DFT results

| Compound | Symmetry | System | Theory | Smallest direct quasiparticle gap from G0W0 on top of r2SCAN [eV] | Difference between the direct and fundamental band gaps (G0W0 from r2SCAN) [eV] |
|---|---|---|---|---|---|
| In(NO₃)₃ | R-3c | start: r²SCAN | G0W0 from r2SCAN | 7.19 | 0.00 |
| K3LiGe4 | Pnma | start: r²SCAN | G0W0 from r2SCAN | 2.12 | 0.04 |